First-principles data

Compound, System, Functional, Remark, "Integrated IR absorption intensity per cell, summed over both in-plane polarisations [km/mol]"
β-Si3N4(0001) with 6.0 NH2/nm² and 6.0 NH/nm², "band of the N-H stretch of weakly hydrogen-bonded NH bonded to two Si (one mode per cell) at the reacting site before the step N-H* + SiMe2(NMe2)2 → N-SiMe(NMe2)2* + CH4, simulation cell of 1.5 nm²", DFT (PBEsol), "not checked against measurements; rough, from few k-points", 420